First-principles data

crystal & case & method & remark & impurity segregation energy with respect to a substitutional lattice site in bulk Al$_{3}$Sc (negative if bound) [eV] \\
\hline
Ti_Al substitutional defect in the Σ11(113)[1$\bar{1}$0] STGB of AuCu3-type Al$_{3}$Sc & most open Al substitutional site, solute coverage 1/1.11 nm⁻² & r²SCAN & not checked against measurements & -0.29 \\